{"formula": "the reaction HCOOH* → HCO* + OH* on Ru(0001) precovered with 5.9 CH3 per nm²", "case": "1.02 nm² cell", "xc": "r²SCAN+rVV10//rev-vdW-DF2", "remark": "the same calculation in rev-vdW-DF2 missed its lab check on clean surfaces' barriers; an adsorbed state may be short-lived", "activation energy of the reverse reaction from the separately adsorbed products [eV]": 0.71}
{"formula": "cleavage reaction Si2H6(a) → 2 SiH3(a) on the (CH3)3CN-covered Mo(110) facet (1.7 (CH3)3CN per square nanometre)", "case": "periodic surface cell of 1.75 square nanometres", "xc": "r²SCAN+rVV10//rev-vdW-DF2", "remark": "the same calculation in rev-vdW-DF2 missed its lab check on clean surfaces' barriers; an adsorbed state may be short-lived; the path may rise further; only an estimate, as no saddle converged; further bonds break past the saddle", "activation energy of the reverse reaction from the separately adsorbed products [eV]": 5.05}
{"formula": "CH3OH* dissociation to CH3O* + H* on F/Ir(211) with 12.8 F atoms/nm²", "case": "periodic surface cell of 1.09 square nanometres", "xc": "r²SCAN+rVV10//rev-vdW-DF2", "remark": "the same calculation in rev-vdW-DF2 missed its lab check on clean surfaces' barriers; the layer rearranges into a higher form than its reference, and a lower one may exist; the barrier may be far too high, as the path may not begin at the reactant's lowest pose", "activation energy of the reverse reaction from the separately adsorbed products [eV]": 0.84}
{"formula": "dissociation of adsorbed N₂H₄ into 2 adsorbed NH₂ on Rh(111) at a F precoverage of 11.9 nm⁻²", "case": "cell cross-section 1.01 nm^2", "xc": "optB88-vdW//rev-vdW-DF2", "remark": "the same calculation in rev-vdW-DF2 missed its lab check on clean surfaces' barriers; the layer rearranges into a higher form than its reference, and a lower one may exist", "activation energy of the reverse reaction from the separately adsorbed products [eV]": 1.42}
{"formula": "reaction Si3H8* → SiH3SiH2* + SiH3* on Si-terminated PtSi(011) (axes b < a < c) precovered with 3.8 CH2CHCH2 per nm²", "case": "periodic surface cell of 1.58 square nanometres", "xc": "RPBE//rev-vdW-DF2", "remark": "the layer rearranges into a higher form than its reference, and a lower one may exist; a lower path, on which other bonds change too, may exist", "activation energy of the reverse reaction from the separately adsorbed products [eV]": 3.31, "transition-state energy relative to the gas-phase reactant [eV]": 3.10}
{"formula": "formation of NiCl* and Cl* from NiCl2* on the Al/Ni-terminated NiAl(110) slab with H preadsorbed at an areal density of 12.8 nm⁻²", "case": "periodic surface cell of 0.94 square nanometres", "xc": "rev-vdW-DF2", "remark": "this method missed its lab check on clean surfaces' barriers; the barrier may be too high, as the path starts above the reactants' lowest state; the saddle has no imaginary mode on a rigid slab; the layer rearranges into a higher form than its reference, and a lower one may exist", "activation energy of the reverse reaction from the separately adsorbed products [eV]": 0.61, "transition-state energy relative to the gas-phase reactant [eV]": -2.61, "ΔE_TS relative to the clean surface (gas-phase reference for both) [eV]": 0.26}
{"formula": "the reaction CH4* → CH3* + H* on Co/Si-terminated CoSi(100) precovered with 6.8 CH3 per nm²", "case": "1.17 nm² cell", "xc": "RPBE//rev-vdW-DF2", "remark": "the layer rearranges into a higher form than its reference, and a lower one may exist", "activation energy of the reverse reaction from the separately adsorbed products [eV]": 0.18}
{"formula": "the reaction SiH4* → SiH3* + H* on Si-terminated TaSi2(10-12) precovered with 3.9 N(CH3)2 per nm²", "case": "1.53 nm² cell", "xc": "RPBE//rev-vdW-DF2", "remark": "the surface itself rearranges; the layer rearranges into a higher form than its reference, and a lower one may exist", "activation energy of the reverse reaction from the separately adsorbed products [eV]": 0.56}
{"formula": "elementary step Si3H8* → SiH3SiH2* + SiH3* on NiSi(111) (Ni/Si termination) precovered with 8.6 CO per nm²", "case": "periodic surface cell of 1.16 square nanometres", "xc": "r²SCAN+rVV10//rev-vdW-DF2", "remark": "the same calculation in rev-vdW-DF2 missed its lab check on clean surfaces' barriers; the surface itself rearranges; the layer rearranges into a higher form than its reference, and a lower one may exist; the barrier may be too high, as the path starts above the reactants' lowest state", "activation energy of the reverse reaction from the separately adsorbed products [eV]": 3.35}
{"formula": "reaction C2H4* → 2 CH2* on Si-terminated NiSi2(111) precovered with 15.6 Si per nm²", "case": "periodic surface cell of 1.15 square nanometres", "xc": "optB88-vdW//rev-vdW-DF2", "remark": "the same calculation in rev-vdW-DF2 missed its lab check on clean surfaces' barriers; the surface itself rearranges; an adsorbed state may be short-lived; the products may have a lower form, or attract", "activation energy of the reverse reaction from the separately adsorbed products [eV]": 1.56}
{"formula": "MoOCl* dissociation to MoO* + Cl* over Si-precovered, Si-terminated Mo3Si(110) (14.8 adatoms/nm²)", "case": "periodic surface cell of 1.35 square nanometres", "xc": "optB88-vdW//rev-vdW-DF2", "remark": "the same calculation in rev-vdW-DF2 missed its lab check on clean surfaces' barriers; the surface itself rearranges; an adsorbed state may be short-lived; the layer rearranges into a higher form than its reference, and a lower one may exist; the layer has a lower arrangement that the search missed", "activation energy of the reverse reaction from the separately adsorbed products [eV]": 0.52}
{"formula": "reaction SiH3Cl* → SiH2Cl* + H* on Ru/Si-terminated CsCl-type RuSi(110) precovered with 7.2 Cl per nm²", "case": "periodic surface cell of 0.97 square nanometres", "xc": "r²SCAN+rVV10//rev-vdW-DF2", "remark": "the same calculation in rev-vdW-DF2 missed its lab check on clean surfaces' barriers; the surface itself rearranges; the layer rearranges into a higher form than its reference, and a lower one may exist", "activation energy of the reverse reaction from the separately adsorbed products [eV]": 0.48, "transition-state energy relative to the gas-phase reactant [eV]": -0.55, "ΔE_TS relative to the clean surface (gas-phase reference for both) [eV]": 0.92}
{"formula": "SiH2I2* → SiH2I* + I* on Si-terminated tetragonal MoSi2(112) with 5.6 I/nm² preadsorbed", "case": "periodic surface cell of 1.24 square nanometres", "xc": "RPBE//rev-vdW-DF2", "remark": "the surface itself rearranges; the layer rearranges into a higher form than its reference, and a lower one may exist; an adsorbed state may be short-lived; the barrier may be far too high, as the path may not begin at the reactant's lowest pose; the search may have missed a lower arrangement of the layer", "activation energy of the reverse reaction from the separately adsorbed products [eV]": 0.49}
{"formula": "reaction SiH3Cl* → SiH2Cl* + H* on Ni-terminated δ-Ni2Si(100) (axes b < a < c) precovered with 2.9 PF3 per nm²", "case": "periodic surface cell of 1.05 square nanometres", "xc": "rev-vdW-DF2", "remark": "this method missed its lab check on clean surfaces' barriers; the layer rearranges into a higher form than its reference, and a lower one may exist", "activation energy of the reverse reaction from the separately adsorbed products [eV]": 0.38}
{"formula": "SiH2I2* → SiH2I* + I* on Co-precovered, Si-terminated CoSi2(111) (5.4 Co/nm²)", "case": "periodic surface cell of 1.12 square nanometres", "xc": "RPBE//rev-vdW-DF2", "remark": "the saddle has no imaginary mode on a rigid slab; the barrier may be too low, as DFT didn't follow the whole path; an earlier saddle may be higher", "activation energy of the reverse reaction from the separately adsorbed products [eV]": 1.46, "transition-state energy relative to the gas-phase reactant [eV]": -1.46}
{"formula": "the reaction CO* → C* + O* on Si-terminated tetragonal WSi2(112) precovered with 14.5 Si per nm²", "case": "1.24 nm² cell", "xc": "RPBE//rev-vdW-DF2", "remark": "the surface itself rearranges; the layer rearranges into a lower form than its reference; an adsorbed state may be short-lived; the search may have missed a lower arrangement of the layer", "activation energy of the reverse reaction from the separately adsorbed products [eV]": 2.45}